We ran DFT-r2SCAN on orthorhombic CsRb3P2Br10 [Pmm2] (with the lattice vectors of CsRb3P2Cl10) and found that its K_0 is 26 GPa. We ran MACE-MPA-0 (machine-learned potential) on tetragonal Fe7InCN [P4_2/mmc] and found that its K_0 is 193 GPa. When tetragonal Li2ZnSiTe4 [I-4] is calculated with DFT-PBEsol, the K_0 is 31 GPa. When rhombohedral SbFeO3 [R3c] is calculated with CHGNet 0.3.0 (machine-learned potential) (remark: not the ground state), the K_0 is 67 GPa. When monoclinic CdHgZn2Se4 [Pm] is calculated with SevenNet-l3i5+D3(BJ) (machine-learned potential), the K_0 is 55 GPa. We ran DFT-HSE06 on cubic Pt7In [Fm-3m] and found that its K_0 is 246 GPa. We ran PET-OMat-S (machine-learned potential) on tetragonal LaMnC2 [P4_1] and found that its K_0 is 138 GPa. When monoclinic FeBSi [C2/m] is calculated with MACE-MPA-0 (machine-learned potential), the K_0 is 136 GPa. We ran PET-OMat-S (machine-learned potential) on orthorhombic KBiHf2O6 [Amm2] and found that its K_0 is 136 GPa. When monoclinic Al3BNP3 [Cm] is calculated with DFT-PBEsol, the K_0 is 106 GPa. When orthorhombic TaMo2BC [Pmc2_1] is calculated with DFT-PBEsol, the K_0 is 302 GPa. When triclinic C6H12N4O8Sn [P-1] is calculated with r2SCAN+D3(BJ), the K_0 is 9 GPa. When tetragonal Al4NPAs2 [P-4m2] is calculated with MACE-MPA-0 (machine-learned potential) (remark: doubtful: it relaxed to a cell whose proportions differ from the given one's by over 8%), the K_0 is 95 GPa. When triclinic Mg2Sb2O7 [P-1] is calculated with SevenNet-0+D3(BJ) (machine-learned potential) (remark: doubtful), the K_0 is 103 GPa. When CrMo3 [Fm-3m] (at 5 GPa) is calculated with SevenNet-0 (machine-learned potential), the K_0 is 261 GPa. We ran PET-OMat-S (machine-learned potential) on tetragonal La4InSnGe4 [P4/m] and found that its K_0 is 57 GPa. We ran PET-OMat-S (machine-learned potential) on cubic HfNbMnFe [F-43m] and found that its K_0 is 189 GPa. When Sc4S2TeSeCl4 [Cm] is calculated with PET-OMat-S+D3(BJ) (machine-learned potential), the K_0 is 26 GPa. When orthorhombic Ru6Al5P [Immm] is calculated with DFT-PBEsol, the K_0 is 230 GPa. We ran DFT-HSE06 on cubic TiCoCuAl [F-43m] and found that its K_0 is 172 GPa. We ran DFT-PBEsol on trigonal MgSnF6 [P312] and found that its K_0 is 49 GPa. We ran rVV10 on triclinic C4H5AsO4S [P-1] and found that its K_0 is 13 GPa. We ran MACE-MPA-0 (machine-learned potential) on orthorhombic HfTiNb2Si4 [Pmmm] (remark: doubtful: the cell is unstable against strain in DFT) and found that its K_0 is 149 GPa. When orthorhombic NiPd3 [Cmmm] is calculated with DFT-HSE06, the K_0 is 166 GPa.